Simulation summary

Crystal	Space group	Case	Functional	D(E) averaged from about 0.2 eV below to about 0.2 eV above E_F [states/eV per atom]
MoTi₄CN₄	#160	-	PW91	0.431
PtIrGeSi	#6	ε_biax = +1% in the (010) plane	r²SCAN+rVV10	0.162